First-principles data

When the initial uptake of tricarbonyl(trimethylenemethane)ruthenium with no inhibitor on bare Ru(0001) versus β-Si3N4(0001) with 6.0 Cl and 6.0 NH per nm² (precursor at 10 Pa) is calculated with transition-state theory on optB88-vdW//r2SCAN+rVV10 (no better than guessing on published processes) (remark: r2SCAN+rVV10 missed its lab check on sticking probabilities; first steps on ideal surfaces, not a film's selectivity; this approach missed its lab check on selectivity; uptake on Ru(0001) may be too high), the log10 of the uptake rate on Ru(0001) over that on chlorinated Si$_{3}$N$_{4}$ at 150 °C is 19.1, the log10 of the uptake rate on Ru(0001) over that on chlorinated Si$_{3}$N$_{4}$ at 250 °C is 16.1 and the log10 of the uptake rate on Ru(0001) over that on chlorinated Si$_{3}$N$_{4}$ at 350 °C is 14.0.